Compound; System; Method; Remark; non-dissociative adsorption energy (negative if bound) [eV]
amorphous SiO2 with a methylated surface, used as a model of SiOCH, having 2.8 Si-CH3 and 1.4 OH per square nanometer; 1,3-dimethylimidazol-2-ylidene adsorbed, 1.45 nm² cell; ωB97M-V//r2SCAN+rVV10; "not checked against measurements; one patch of a glass that a learned potential made; the slab may have a lower form"; -1.19